According to r2SCAN+rVV10, LiMg2AlTeSe3 (Pmn2_1, orthorhombic) has a mean atomic volume of 26.2 Å^3/atom.

According to r2SCAN, TbCoP(10-13) surface (P6_3/mmc, hexagonal) (no spin) has a work function of 3.26 eV.

At the HSE06 level, ZnGaAl2SiN5 (P2_1, monoclinic) shows an E_form of -1.06 eV atom⁻¹.

At the HSE06 level, Ni6Fe2O9 (R-3, rhombohedral) shows a calculated smallest direct band-gap energy Eg,dir of 3.32 eV, a ρ of 6.19 g/cm3 and an energy relative to competing phases of 49 meV atom⁻¹.

At the HSE06 level, CaSiTeO6 (P6_322, hexagonal) shows a calculated smallest direct band-gap energy Eg,dir of 5.72 eV.

At the r2SCAN level, Zn29In2O32 (Amm2, orthorhombic) shows a mean atomic volume of 11.6 Å^3/atom.

According to r2SCAN, Tb4WGa12 (Im-3m) (remark: 4f moments left out) has a magnetic moment of 0.00 μB per atom.

According to the study of adsorption in HSE06+D4 (starting from r2SCAN's structures), ZnIn2GeN4(0 1 0) surface (Pc, monoclinic) has an O adsorption energy (HSE06+D4) of 2.07 eV, a S adsorption energy (HSE06+D4) of -0.61 eV and an oxygen adsorption energy minus sulfur adsorption energy using HSE06 with the D4 dispersion correction of 2.68 eV.

According to r2SCANh, BaSi (P212121) has a calculated band gap of 0.51 eV.

According to r2SCAN, Y2MgBe2Si2O10 (P2_1/c, monoclinic) has an E_form of -3.35 eV atom⁻¹.

According to r2SCAN, Ba7Ga2Bi(0 0 1) surface (Cmc2_1, orthorhombic) has an adsorption energy of intact N2 (r²SCAN) of -1.69 eV.

At the r2SCAN level, Sc2Ti19Al39(0 1 0) surface (Pmmm, orthorhombic) shows a surface energy of 1.85 J m⁻².

According to r2SCAN, Ca6FeCrN6 (R3, rhombohedral) has a mean atomic volume of 15.5 Å^3/atom.

According to r2SCAN, Ba2ScInSnO3(2 0 3) surface (P4/nmm, tetragonal) has a work function of 2.59 eV.

At the r2SCAN+rVV10 level, Rb2BeSe2(1 1 0) surface (Ibam, orthorhombic) shows a surface energy of 0.29 J m⁻².

At the r2SCAN+rVV10 level, CsHf2Ge2S2 (I4/mmm) shows a ρ of 7.87 g/cm3, a cohesive energy per atom of 5.13 eV atom⁻¹ and an electronic DOS g(EF) of 0.346 per eV per atom.